DFT results

| Compound | System | Method | Remark | Minimum Al–O bond length [Å] | d_max(Al–O) [Å] | Al–F bond length [Å] | Aluminum–chlorine bond distance to the adsorbate [Å] |
|---|---|---|---|---|---|---|---|
| amorphous Al2O3 with 7.2 F atoms/nm² | surface Al atom (bonded to 3 O and F, and to Cl of the adsorbate; 1.4 Å below the adsorbate-free surface's top heavy atom) beside intact adsorbed BCl3, adsorbed at a surface density of 0.90 × 10¹⁴ per cm² | r2SCAN+rVV10 | one small patch, and a learned potential made the glass; the surface is metastable, as it has a lower form; partly dissociated, with a bond stretched by over 18%; at best metastable, as a reacted form is lower; a bond of the surface opens | 1.73 | 1.92 | 1.80 | 2.25 |